1. CH₃CHO adsorbate on Mo(110): detailed balance with unit sticking on RPBE//rev-vdW-DF2 (remark: the same calculation in rev-vdW-DF2 missed its lab check on binding energies) log10 of the thermal desorption rate constant k_des in s⁻¹ at 200 °C 6.1, log10 of the thermal desorption rate constant k_des in s⁻¹ at 300 °C 8.1, log10 of the thermal desorption rate constant k_des in s⁻¹ at 400 °C 9.5
2. NO adsorbate on Ir(211): detailed balance with unit sticking on optB88-vdW//rev-vdW-DF2 (remark: the same calculation in rev-vdW-DF2 missed its lab check on binding energies) log10 of the thermal desorption rate constant k_des in s⁻¹ at 200 °C -13.4, log10 of the thermal desorption rate constant k_des in s⁻¹ at 300 °C -8.3, log10 of the thermal desorption rate constant k_des in s⁻¹ at 400 °C -4.8
3. SiI₃CH₃ bound to the silicon-terminated (101̄1) face of hexagonal-phase MoSi₂: detailed balance with unit sticking on r²SCAN+rVV10//rev-vdW-DF2 (remark: the same calculation in rev-vdW-DF2 missed its lab check on binding energies) log10 of the thermal desorption rate constant k_des in s⁻¹ at 200 °C 10.4, log10 of the thermal desorption rate constant k_des in s⁻¹ at 300 °C 11.6, log10 of the thermal desorption rate constant k_des in s⁻¹ at 400 °C 12.4
4. WOI₄ adspecies on the Si termination of tetragonal WSi₂(112): detailed balance with unit sticking on RPBE//rev-vdW-DF2 (remark: the same calculation in rev-vdW-DF2 missed its lab check on binding energies; the surface itself rearranges; some starts fell apart, so it may be short-lived) log10 of the thermal desorption rate constant k_des in s⁻¹ at 200 °C -0.9, log10 of the thermal desorption rate constant k_des in s⁻¹ at 300 °C 2.4, log10 of the thermal desorption rate constant k_des in s⁻¹ at 400 °C 4.7